Calculated properties

We ran r2SCAN on SnGe5 [P3m1] (remark: without LO-TO splitting) and found that its top zone-centre optical mode is 282 cm⁻¹.